Computed values

When Hg7S2Se3Te2 (R3m) is calculated with DFT (PBEsol) (remark: doubtful), the κ$_L$ along the c axis at 300 K is 0.552 W/mK.

When Si2Cl (R-3m) is calculated with rev-vdW-DF2 (remark: doubtful: two programs disagree under rev-vdW-DF2), the κ$_L$ along the c axis at 300 K is 0.943 W/mK.

We ran DFT (PBEsol) on InGa$_3$Al$_4$P$_8$ (R3m) (remark: doubtful) and found that its κ$_L$ along the c axis at 300 K is 16.34 W/mK.

When hexagonal LiO (P6$_3$/mmc) (-1% [11$\bar{2}$0] uniaxial strain) is calculated with r2SCAN meta-GGA (remark: doubtful), the κ$_L$ along the c axis at 300 K is 6.236 W/mK.

We ran r2SCAN meta-GGA on GaAl$_3$B$_2$As$_6$ (P3m1) (remark: doubtful) and found that its κ$_L$ along the c axis at 300 K is 17.05 W/mK.

When PtO$_2$ (P6$_3$mc) (biaxially strained by -1% in the (0001) plane) is calculated with r2SCAN+D3(BJ) (remark: doubtful), the κ$_L$ along the c axis at 300 K is 3.660 W/mK.

When BTe (R-3m) is calculated with r2SCAN+D3(BJ) (remark: doubtful: two programs disagree under rVV10), the κ$_L$ along the c axis at 300 K is 2.756 W/mK.

We ran r2SCAN meta-GGA on ordered In$_{0.2}$Ga$_{0.8}$Sb (R3m) (remark: doubtful) and found that its κ$_L$ along the c axis at 300 K is 12.82 W/mK. As measured, In0.2Ga0.8Sb (alloy, F-43m) has a thermal conductivity of 6.8 W/(m K) (polycrystal, 300 K).